[HSE06] baddeleyite (ZrO2), substitutional Hf on the Zr site next to substitutional La on the Zr site (remark: the host may rearrange around La_Zr(+2)): E_bind (isolated defects minus complex) for Fermi level at the host's own trapped hole's level = 0.02 eV
[PBE0] InGaZnO4 (P2/m), W on In's site next to a vacancy of In, an ordered alloy: E_bind (isolated defects minus complex) for W_In (q = +2) + V_In (q = -3) ⇌ (W_In-V_In) (q = -1) = 2.85 eV
[HSE06] alpha-quartz SiO2 (P3221), As on Si's site next to C on Si's site: E_bind (isolated defects minus complex) for As_Si (q = +1) + C_Si (q = 0) ⇌ (As_Si-C_Si) (q = +1) = 0.40 eV
[HSE06] monoclinic HfO2, substitutional Al on the Hf site next to substitutional Ti on the Hf site (remark: the host may rearrange around Al_Hf–Ti_Hf(+1); the host may rearrange around Al_Hf(+1)): E_bind (isolated defects minus complex) for Fermi level at the host's own trapped hole's level = 0.04 eV
[r²SCAN] zinc-blende SiC, substitutional B on the C site next to a Si vacancy (remark: B_C–v_Si(0) can rearrange into a lower defect; v_Si can rearrange into a lower defect): E_bind (isolated defects minus complex) for B_C (q = 0) + V_Si (q = 0) ⇌ (B_C-V_Si) (q = 0) = 1.71 eV
[HSE06] monoclinic Ga2O3, substitutional Be on the Ga site next to substitutional Ti on the Ga site (remark: the host may rearrange around Be_Ga–Ti_Ga(+2)): E_bind (isolated defects minus complex) for Be_Ga (q = +1) + Ti_Ga (q = +1) ⇌ (Be_Ga-Ti_Ga) (q = +2) = -0.17 eV
[HSE06] corundum (Al2O3), substitutional Ge on the Al site next to substitutional Hf on the Al site: E_bind (isolated defects minus complex) for Ge_Al (q = +1) + Hf_Al (q = +1) ⇌ (Ge_Al-Hf_Al) (q = +2) = -0.38 eV, E_bind (isolated defects minus complex) for Ge_Al (q = -1) + Hf_Al (q = +1) ⇌ (Ge_Al-Hf_Al) (q = 0) = 1.41 eV, E_bind (isolated defects minus complex) for Ge_Al (q = -1) + Hf_Al (q = 0) ⇌ (Ge_Al-Hf_Al) (q = -1) = 1.42 eV, E_bind (isolated defects minus complex) for Ge_Al (q = -1) + Hf_Al (q = -1) ⇌ (Ge_Al-Hf_Al) (q = -2) = 1.94 eV
[PBE0] monoclinic ZrHfO4 (Pc), substitutional Sc on the Hf site next to substitutional Sr on the Hf site, ordered alloy phase: E_bind (isolated defects minus complex) for Sc_Hf (q = 0) + Sr_Hf (q = 0) ⇌ (Sc_Hf-Sr_Hf) (q = 0) = 0.72 eV, E_bind (isolated defects minus complex) for Sc_Hf (q = -1) + Sr_Hf (q = 0) ⇌ (Sc_Hf-Sr_Hf) (q = -1) = 0.57 eV, E_bind (isolated defects minus complex) for Sc_Hf (q = -1) + Sr_Hf (q = -2) ⇌ (Sc_Hf-Sr_Hf) (q = -3) = -0.26 eV
[HSE06] C (Fd-3m), B on C's site next to Sn on C's site: E_bind (isolated defects minus complex) for B_C (q = -1) + Sn_C (q = 0) + 2 h⁺ ⇌ (B_C-Sn_C) (q = +1) = 2.64 eV, E_bind (isolated defects minus complex) for B_C (q = -1) + Sn_C (q = 0) + h⁺ ⇌ (B_C-Sn_C) (q = 0) = 1.37 eV, E_bind (isolated defects minus complex) for B_C (q = -1) + Sn_C (q = 0) ⇌ (B_C-Sn_C) (q = -1) = -1.07 eV
[r²SCAN] hexagonal BN, substitutional Al on the B site next to a B vacancy (remark: Al_B–v_B(0) has rearranged away from the named sites; v_B can rearrange into a lower defect): E_bind (isolated defects minus complex) for Al_B (q = 0) + V_B (q = 0) ⇌ (Al_B-V_B) (q = 0) = 2.30 eV
[HSE06] rutile TiO2 (P4_2/mnm), substitutional F on the O site next to a Ti vacancy (remark: sensitive to the host's soft mode; F_O–v_Ti can rearrange into a lower defect): E_bind (isolated defects minus complex) for Fermi energy at mid-gap = 0.34 eV, E_bind (isolated defects minus complex) for Fermi level at the host's own trapped electron's level = 0.17 eV
[HSE06] bixbyite Sc2O3, substitutional F on the O site next to substitutional Mg on the Sc site: E_bind (isolated defects minus complex) for F_O (q = +1) + Mg_Sc (q = 0) ⇌ (F_O-Mg_Sc) (q = +1) = 0.26 eV, E_bind (isolated defects minus complex) for F_O (q = +1) + Mg_Sc (q = -1) ⇌ (F_O-Mg_Sc) (q = 0) = 0.52 eV